Simulation summary

r²SCAN predicts that CaCu5-type Co5Th has a density of 10.31 g/cm³, a cohesive energy of 4.96 eV/atom and a states at Fermi level of 0.916 per eV per atom.
rev-vdW-DF2 gives MgTe2 (magnesium ditelluride) (P-3m1, #164) (NSP calculation) a density of 5.33 g/cm³ and a states at Fermi level of 0.82 per eV per atom.